First-principles data

DFT (r2SCAN) gives an O atom (bonded to 2 Ga and 1 Zn; 2.96 Å from the defect) at interstitial H (charge -1; as a hydroxyl; nearest metals Ga at 2.4 Å, In at 2.6 Å, In at 2.8 Å, Ga at 2.8 Å and In at 2.8 Å) in InGaZnO$_{4}$ (amorphous, low density, 5.53 g/cm³) (remark: such values missed their lab check; a learned potential made the glass; the structure isn't a minimum in HSE06; metals trap two of the electrons, and in HSE06 such forms are almost never as stable as charge +1; includes a lasting rearrangement of the glass) a ¹⁷O quadrupole coupling C_Q (eQV_zz/h) of 4.61 MHz and an asymmetry parameter of the nuclear quadrupole interaction of 0.59. r²SCAN+rVV10 predicts that RuO4 adsorbed on a full inhibitor layer of (dimethylamino)dimethyl(octyl)silane (bound by SiMe2(nOct)(NMe2) + H* → SiC10H23* + C2H7N; 0.7 per nm²) on methylated amorphous SiO2 (a model of SiOCH), with 2.8 Si-CH3 and 1.4 OH per nm² (1.45 nm² cell) (remark: one patch of a glass that a learned potential made; the slab may have a lower form) has a shortest distance from the molecule's O to the surface's H of 2.48 Å, an elevation of the precursor's Ru above the highest non-hydrogen atom of the undisturbed layer of 0.3 Å and a Bader net charge of the adsorbate of -0.04 e. r²SCAN on r²SCAN+rVV10 geometries gives a surface Ru atom (bonded to 9 Ru, and to F of the adsorbate; level with the adsorbate-free surface's top heavy atom; one of 4 alike) beside intact adsorbed MoF6 on pristine ruthenium (0001) substrate (coverage 0.99 per nm²) (remark: at best metastable, as a reacted form is lower) a Q$_{Bader}$ of Ru (ground state) of 0.18 e, a Bader charge on Ru in the core-hole state, including the charge of the hole of -0.11 e and an initial-state ΔBE(Ru 3d5/2) range across like atoms (max − min) of 0.08 eV. HSE06-D3(BJ)//r²SCAN+rVV10 predicts that the reaction O-H* + MoOF4 → O-MoOF3* + HF on a-HfO$_{2}$ with a surface OH coverage of 6.7 per nm² (1.19 nm² cell) (remark: r2SCAN+rVV10 missed its lab check on barriers; includes a rearrangement of the surface; one patch of a glass that a learned potential made; the adsorbed molecule has a nearly broken bond; the products lie above the transition state; the saddle covers only part of the step) has an activation barrier relative to the adsorbed state of 0.79 eV.